Calculated properties

Task: estimate the r²SCAN result for the (111) surface of Mg3P2 in Ia-3 (ending in 3 Mg over 3 Mg and 3 Mg, from the bulk band edges).
Answer: ionization potential (IP) 4.4 eV

Q: What does r²SCAN give for diffusion of rhodium-site gallium via rhodium vacancies in Rh in Fm-3m, No. 225 (fcc)?
A: The energy barrier for three-dimensional migration is 1.63 eV, the maximum E_saddle among steps that move the dopant is 0.59 eV, the diffusion activation energy Q is 3.36 eV, the vacancy formation energy (Evf) is 1.81 eV and the impurity-vacancy binding energy (positive for attraction) is 0.08 eV.